Computed values

Crystal, Symmetry, Theory, Result
Ba5Ga4Se10, Fmm2, "the study of doping limits (r2SCAN+rVV10, against HSE06's band edges)", n-type doping limit below the conduction-band bottom 0.91 eV; p-type doping limit above the valence-band top 0.75 eV
Mg3BiSb, P3m1, "the study of doping limits (r2SCAN, against HSE06's band edges)", n-type doping limit below the conduction-band bottom -0.377 eV
Ca3UO6, R-3, "the study of doping limits (r2SCAN, against HSE06's band edges)", n-type doping limit below the conduction-band bottom -0.524 eV; p-type doping limit above the valence-band top 0.80 eV
Ca3VN3, Cmcm, "the study of doping limits (r2SCAN, against HSE06's band edges)", n-type doping limit below the conduction-band bottom -0.52 eV; p-type doping limit above the valence-band top -0.08 eV
Ge3AsP2, C2/m, "the study of doping limits (r2SCAN+rVV10, against HSE06's band edges)", n-type doping limit below the conduction-band bottom 0.14 eV; p-type doping limit above the valence-band top -0.30 eV
CdIn4Sb4S, R3m, "the study of doping limits (r2SCAN+rVV10, against HSE06's band edges)", n-type doping limit below the conduction-band bottom -0.17 eV; p-type doping limit above the valence-band top -0.33 eV; higher doping limit -0.17 eV
Ag2HgGeTe2S2, C2, "the study of doping limits (r2SCAN+rVV10, against HSE06's band edges)", n-type doping limit below the conduction-band bottom 0.115 eV
ordered In0.25Ga0.75Sb, P-43m, "the study of doping limits (r2SCAN+rVV10, against HSE06's band edges)", n-type doping limit below the conduction-band bottom -0.45 eV; p-type doping limit above the valence-band top -0.75 eV
BaZn(CN2)2, Pbca, "the study of doping limits (r2SCAN+rVV10, against HSE06's band edges)", n-type doping limit below the conduction-band bottom 1.44 eV; p-type doping limit above the valence-band top 1.02 eV
YBiTe3, R3m, "the study of doping limits (r2SCAN+rVV10, against HSE06's band edges)", n-type doping limit below the conduction-band bottom 0.42 eV; p-type doping limit above the valence-band top -0.01 eV
AgGa2AsSe2, I-4m2, "the study of doping limits (r2SCAN, against HSE06's band edges)", n-type doping limit below the conduction-band bottom 0.11 eV; p-type doping limit above the valence-band top 0.09 eV
ZnGaON, Pca21, "the study of doping limits (r2SCAN, against HSE06's band edges)", n-type doping limit below the conduction-band bottom -0.44 eV; p-type doping limit above the valence-band top 1.90 eV; lower doping limit -0.44 eV
Cu2CdSiTe2S2, Fmm2, "the study of doping limits (r2SCAN, against HSE06's band edges)", n-type doping limit below the conduction-band bottom 0.65 eV
CdZnGe2As4, I-4, "the study of doping limits (r2SCAN, against HSE06's band edges)", n-type doping limit below the conduction-band bottom -0.24 eV; p-type doping limit above the valence-band top -0.11 eV; higher doping limit -0.11 eV
PdSeO3, P21/m, "the study of doping limits (r2SCAN+rVV10, against HSE06's band edges)", n-type doping limit below the conduction-band bottom 0.49 eV; p-type doping limit above the valence-band top -0.29 eV; lower doping limit -0.29 eV
Na2ZnGeO4, Pc, "the study of doping limits (r2SCAN, against HSE06's band edges)", n-type doping limit below the conduction-band bottom -0.185 eV; p-type doping limit above the valence-band top 1.56 eV
SrGeO3, Pm-3m, "the study of doping limits (r2SCAN, against HSE06's band edges)", n-type doping limit below the conduction-band bottom -1.69 eV; p-type doping limit above the valence-band top 0.94 eV; lower doping limit -1.69 eV
InSiO3, P-31m, "the study of doping limits (r2SCAN, against HSE06's band edges)", n-type doping limit below the conduction-band bottom -0.10 eV; p-type doping limit above the valence-band top 1.34 eV
MgZn2S3, Cmc21, "the study of doping limits (r2SCAN+rVV10, against HSE06's band edges)", n-type doping limit below the conduction-band bottom 0.37 eV; p-type doping limit above the valence-band top -0.05 eV
CaSn4Te5, I4/mmm, "the study of doping limits (r2SCAN+rVV10, against HSE06's band edges)", n-type doping limit below the conduction-band bottom 0.43 eV; p-type doping limit above the valence-band top -0.76 eV
Zn4BeS5, I-4m2, "the study of doping limits (r2SCAN, against HSE06's band edges)", n-type doping limit below the conduction-band bottom 0.77 eV; p-type doping limit above the valence-band top -0.21 eV
Cu2SnSeS2, Cmc21, "the study of doping limits (r2SCAN, against HSE06's band edges)", n-type doping limit below the conduction-band bottom -0.206 eV; p-type doping limit above the valence-band top -0.45 eV
Al2GeSe, I-42d, "the study of doping limits (r2SCAN+rVV10, against HSE06's band edges)", n-type doping limit below the conduction-band bottom 0.24 eV; p-type doping limit above the valence-band top 0.36 eV
spinel Lu2MgSe4, -, "the study of doping limits (r2SCAN, against HSE06's band edges)", n-type doping limit below the conduction-band bottom -0.73 eV; p-type doping limit above the valence-band top 0.02 eV; lower doping limit -0.73 eV